Formula & Space group & Case & Functional & Remark & Result \\
\hline
cubic AlAuZr & F-43m & - & GGA-PBEsol & - & conduction-band effective mass 0.30 m_e \\
TaMn & Pm-3m & (110) surface, 10.7 Å film & GGA-PBEsol & - & electron work function 4.7 eV \\
monoclinic Ni$_2$Pt$_4$Fe$_3$(1 0 0) surface & C2/m & 7.8 Å thick layer & AM05 & doubtful: it includes the strain energy of another functional's geometry & surface energy per unit area 2.6 J/m2 \\
trigonal MnYCsBr$_6$ & P312 & - & r²SCAN & - & maximum atom-resolved spin moment 4.622 μ_B \\